First-principles data

Formula; System; Method; Remark; Reaction energy for separately adsorbed reactants and products [eV]
CH3CH2OH* dissociation to CH3CH2O* + H* on CH2CHCH2/Mo(110) with 2.7 CH2CHCH2 species/nm²; 1.12 nm² cell; optB88-vdW//rev-vdW-DF2; not checked against measurements; -1.60